Simulation summary

| formula | system | method | remark | result |
|---|---|---|---|---|
| stack of 6 MoS<sub>2</sub> monolayers in AbA BcB AbA CaC AbA BcB order | anion positions in capital letters, lowest atomic plane first | optB86b-vdW | not checked against measurements | electrostatic potential offset of layer 2 relative to layer 1 (averaged over each layer's atoms, layers labelled from the bottom) -48.5 mV; electrostatic potential offset of layer 3 relative to layer 2 (averaged over each layer's atoms, layers labelled from the bottom) 57.9 mV; electrostatic potential offset of layer 4 relative to layer 3 (averaged over each layer's atoms, layers labelled from the bottom) 58.3 mV; electrostatic potential offset of layer 5 relative to layer 4 (averaged over each layer's atoms, layers labelled from the bottom) -58.4 mV; electrostatic potential offset of layer 6 relative to layer 5 (averaged over each layer's atoms, layers labelled from the bottom) -66.5 mV |
| AbbA BaaB AccA CaaC-stacked 4-layer GaSe | anion positions in capital letters, lowest atomic plane first | optB86b-vdW | not checked against measurements | electrostatic potential offset of layer 2 relative to layer 1 (averaged over each layer's atoms, layers labelled from the bottom) 11.6 mV; electrostatic potential offset of layer 3 relative to layer 2 (averaged over each layer's atoms, layers labelled from the bottom) -24.5 mV; electrostatic potential offset of layer 4 relative to layer 3 (averaged over each layer's atoms, layers labelled from the bottom) -10.6 mV |
| a 5-layer stack of H-MoTe2 in AbA BcB CaC AbA CaC stacking | sites lettered from the bottom, anions in capitals | optB86b-vdW | not checked against measurements | electrostatic potential offset of layer 2 relative to layer 1 (averaged over each layer's atoms, layers labelled from the bottom) -47.0 mV; electrostatic potential offset of layer 3 relative to layer 2 (averaged over each layer's atoms, layers labelled from the bottom) -57.6 mV; electrostatic potential offset of layer 4 relative to layer 3 (averaged over each layer's atoms, layers labelled from the bottom) -53.1 mV; electrostatic potential offset of layer 5 relative to layer 4 (averaged over each layer's atoms, layers labelled from the bottom) 42.4 mV |
| 3-layer stack of α-In2Se3-type Ga2Se3 (fourfold side up) in AcBbA BaCcB CbAaC stacking | anion positions in capital letters, lowest atomic plane first | optB86b-vdW | not checked against measurements; rough, as the gap is nearly or fully closed | electrostatic potential offset of layer 2 relative to layer 1 (averaged over each layer's atoms, layers labelled from the bottom) 493.3 mV; electrostatic potential offset of layer 3 relative to layer 2 (averaged over each layer's atoms, layers labelled from the bottom) 557.4 mV |
| 6L WSe<sub>2</sub> stack with AbA BcB CaC BcB CaC BcB stacking | anion positions in capital letters, lowest atomic plane first | HSE06 on r2SCAN+rVV10 geometries | not checked against measurements | electrostatic potential offset of layer 2 relative to layer 1 (averaged over each layer's atoms, layers labelled from the bottom) -37.1 mV; electrostatic potential offset of layer 3 relative to layer 2 (averaged over each layer's atoms, layers labelled from the bottom) -44.9 mV; electrostatic potential offset of layer 4 relative to layer 3 (averaged over each layer's atoms, layers labelled from the bottom) 44.3 mV; electrostatic potential offset of layer 5 relative to layer 4 (averaged over each layer's atoms, layers labelled from the bottom) -44.5 mV; electrostatic potential offset of layer 6 relative to layer 5 (averaged over each layer's atoms, layers labelled from the bottom) 36.1 mV |
| 6-layer stack of BN in Ab Bc Ca Ab Bc Ab stacking | anion positions in capital letters, lowest atomic plane first | r2SCAN+rVV10 | not checked against measurements | electrostatic potential offset of layer 2 relative to layer 1 (averaged over each layer's atoms, layers labelled from the bottom) 143.2 mV; Δn<sub>e</sub> transferred upwards from layer 1 to layer 2 -3.27 ×10¹² cm⁻²; electrostatic potential offset of layer 3 relative to layer 2 (averaged over each layer's atoms, layers labelled from the bottom) 126.7 mV; Δn<sub>e</sub> transferred upwards from layer 2 to layer 3 -3.22 ×10¹² cm⁻²; electrostatic potential offset of layer 4 relative to layer 3 (averaged over each layer's atoms, layers labelled from the bottom) 125.1 mV; Δn<sub>e</sub> transferred upwards from layer 3 to layer 4 -3.23 ×10¹² cm⁻² |
| 3-layer stack of α-In2Se3-type In2S3 (fourfold side up) in AcBbA BaCcB CbAaC stacking | anion positions in capital letters, lowest atomic plane first | rev-vdW-DF2 | not checked against measurements; rough, as the gap is nearly or fully closed | electrostatic potential offset of layer 2 relative to layer 1 (averaged over each layer's atoms, layers labelled from the bottom) 712.1 mV; electrostatic potential offset of layer 3 relative to layer 2 (averaged over each layer's atoms, layers labelled from the bottom) 742.1 mV |